[rev-vdW-DF2 on r2SCAN+rVV10 geometries] one scandium atom on an unsupported hexagonal BN monolayer with a 21.8° tilt boundary of five- and seven-membered rings, with N-N bonds (remark: not checked against measurements; the highest hop lies on one face, not in the crossing): through-sheet diffusion barrier from the deepest site = 3.64 eV
[RPBE on r2SCAN+rVV10 geometries] isolated W atom on suspended pristine bilayer SiO2 (hexagonal) (remark: not checked against measurements; the top is a crossing of two electronic states; a lower site may be missing; assumes that the spin changes freely): through-sheet diffusion barrier from the deepest site = 2.47 eV